Calculated properties

Q: What does rev-vdW-DF2 give for an ordered monolayer of the thiol C2H6S (R-SH → RS* + ½ H2, R = ethyl) on bare (100)-oriented copper surface (4.51 molecules per square nanometre, with 2 in the computational cell) (remark: this kind of calculation missed its lab check; without the metal adatoms that real thiolates bind; such changes were mostly too negative)?
A: The work function shift ΔΦ on coating is -1.32 eV.